First-principles data

PBE+D3(BJ) run on Ga4TeSe3 (space group P3m1) finished: volume per atom = 25.9 Å³/atom
PET-MAD-S 1.6 (machine-learned potential) run on Pb2Rb2H5Br (space group P4/mmm) finished: volume per atom = 23.6 Å³/atom
HSE06@PBE run on ZnSr2N2 (space group I4/mmm), -1% equibiaxial strain in (001) finished: calculated band-gap energy = 1.74 eV
PET-OMat-S (machine-learned potential) run on RbPbI2Br (space group P4/mmm), at 3 GPa finished: volume per atom = 42.6 Å³/atom
SevenNet-l3i5 (machine-learned potential) run on Mg7S3Se2Te2 (space group Imm2) finished: bulk modulus K = 43 GPa
PBEsol+D3 run on Mg4TeSe3 (space group P-43m) finished: lowest optical phonon frequency at Γ (imaginary shown as negative) = 68.00 cm-1
PBE run on Ti2AuCuSi4 (space group P-4m2) finished: DOS within ~0.2 eV of EF = 0.470 states/eV per atom
SCAN run on AlTi4CN4 (space group R3m) finished: DOS within ~0.2 eV of EF = 0.305 states/eV per atom
r2SCAN run on zincblende zinc telluride, +1% equibiaxial strain in (001) finished: strain energy = 1.209 meV per atom, mean in-plane stress (negative in compression) = 0.637 GPa
PET-OMAD-S (machine-learned potential) run on CuPt-ordered AlGaAs2 finished: volume per atom = 22.8 Å³/atom
PW91 run on KCu3MnS4 (space group P-43m) finished: DOS within ~0.2 eV of EF = 0.612 states/eV per atom, spin polarisation near the Fermi level = 100 %, largest local magnetic moment (spin contribution) = 2.566 μ_B
PBEsol run on D022 NbPd3 (space group I4/mmm), -2.4% biaxial strain in the (100) plane finished: DOS within ~0.2 eV of EF = 0.464 states/eV per atom, ⟨vF⟩ = 4.567 10⁵ m/s, strain energy = 16.82 meV per atom, mean in-plane stress (negative in compression) = -7.640 GPa